Calculated properties

Within r2SCAN on HSE06 geometries, a manganese-for-indium substitution (Mn_{In}) in bixbyite indium oxide (charge 0, spin 2, on the In site with 6 O at a mean 2.19 Å, about C2 symmetry, nucleus: In with 6 O at 2.14 to 2.20 Å, 3.39 Å from the atom with the most spin, mean of 2 alike) (remark: the isotropic part lacks core polarization) is found to have a ¹¹⁵In isotropic hyperfine constant of 13.3 MHz and an axial hyperfine parameter b for indium-115 (with A∥ = a + 2b) of 0.49 MHz.